Simulation summary

MACE-MPA-0 (machine-learned potential) run on monoclinic Ti6C5 (C2/m, #12) (remark: without LO-TO splitting) finished: highest-frequency Γ mode without LO–TO splitting = 709 1/cm
HSE06 hybrid DFT run on tetragonal IrInO4 (I4_1md, #109) finished: atomic volume = 11.6 A^3/atom
DFT (PBEsol) run on cubic CuAg3Br4 (P-43m, #215) finished: K_0 = 41 GPa
MACE-MPA-0 (machine-learned potential) run on D03 Fe3Ge, +3% biaxial strain in the (110) plane, other dimensions held (remark: without LO-TO splitting) finished: highest-frequency Γ mode without LO–TO splitting = 230 1/cm
r2SCAN meta-GGA run on monoclinic Ba2La2O2Se2S (C2/m, #12) finished: atomic volume = 27.2 A^3/atom
GFN1-xTB (tight binding) run on trigonal TlGa2Al3As6 (P3m1, #156) finished: atomic volume = 24.4 A^3/atom
r2SCAN meta-GGA run on VTiGe4 (C2/m) finished: ΔH_f = -0.15 eV per atom
DFT (PBEsol) run on tetragonal PdCuIn4 (P4/mmm, #123) finished: softest optical mode frequency at q = 0 (negative if unstable) = 76.51 1/cm, phonon-limited in-plane resistivity ρ_ab at 300 K = 5.969 μΩ-cm, c-axis ρ_e-ph at 300 K = 6.899 μΩ-cm, electron-phonon mass enhancement parameter λ = 0.310, 300 K electron mean free path = 17.18 nm
MACE-MPA-0 (machine-learned potential) run on rhombohedral In2Ga2PSb3 (R3m, #160) finished: ΔH_f = -0.15 eV per atom
DFT (PBEsol) run on orthorhombic In2Ga2P3Sb (Amm2, #38) finished: Debye characteristic temperature from elastic data = 298.5 K
r2SCAN meta-GGA run on TiNiCuAl (F-43m), +1% biaxial strain in the (001) plane, other dimensions held finished: density of electronic states g(E) within roughly 0.2 eV on either side of the Fermi level = 0.492 states/eV per atom, average band velocity magnitude at E_F = 3.264 10⁵ m/s, strain energy per atom = 2.825 meV/atom, half-trace of the in-plane stress tensor (compression negative) = 3.391 GPa
HSE06 hybrid DFT run on orthorhombic NbAsS (Immm, #71), +3% uniaxial strain along [001] finished: atomic volume = 17.3 A^3/atom
HSE06 hybrid DFT run on cubic K4AuCl3 (Pm-3m, #221) finished: ΔH_f = -1.59 eV per atom
DFT (PBEsol) run on orthorhombic Sc4PdAu3Ag4 (Imm2, #44) finished: density of electronic states g(E) within roughly 0.4 eV on either side of the Fermi level = 0.415 states/eV per atom, Hill-averaged shear modulus G_H = 49.40 GPa, Young's modulus (Voigt–Reuss–Hill average) = 130.5 GPa, highest zone-center phonon frequency of the computed cell = 246.8 1/cm, energy of mixing ΔE_mix (reference states: ScAuAg and ScPdAg, both in space group I4mm) = -2.961 meV/atom, Poisson's ratio (Hill) = 0.321
HSE06 hybrid DFT run on SrZrPt2 (P4/mmm) finished: ΔH_f = -1.01 eV per atom
r2SCAN meta-GGA run on tetragonal Co2NiAl (P4/mmm, #123) finished: crystal density = 7.511 g/cm³, average nearest-neighbor distance = 2.424 Å, avg. distance from Ni to its 12 NNs = 2.521 Å, avg. distance from Co to its 12 NNs = 2.521 Å
DFT (PBEsol) run on tetragonal CsKS (P4/nmm, #129) finished: effective mass of electrons = 0.30 mₑ
AFQMC run on orthorhombic AlB2As3 (Imm2, #44) finished: atomization energy per atom = 4.222 eV per atom
MS-PBEl run on rhombohedral Na4CaSb2 (R-3m, #166) finished: hole effective mass (harmonic mean over directions) = 0.513 mₑ
HSE06 hybrid DFT run on trigonal CsScCdF6 (P312, #149) finished: effective mass of electrons = 0.66 mₑ
r2SCANh run on tetragonal Sr3La2O5Te (P4/mmm, #123) finished: computed direct band gap = 1.970 eV, median photon energy of the optical transitions = 6.963 eV
PET-OMat-S (machine-learned potential) run on MoMgZn2 (P4/mmm) finished: C44 = 45.03 GPa, Poisson's ratio (Hill) = 0.359, polycrystalline longitudinal sound velocity = 4.338 km/s, v_t (polycrystal) = 2.035 km/s, Debye characteristic temperature from elastic data = 270.6 K
HSE06 hybrid DFT run on BaYZn4 (Immm) (remark: doubtful: it relaxed to a cell whose proportions differ from the given one's by over 8%) finished: ΔH_f = -0.22 eV per atom
DFT (PBEsol) run on orthorhombic Mg2Zn2STeSe2 (Pmm2, #25) finished: ΔH_f = -0.87 eV per atom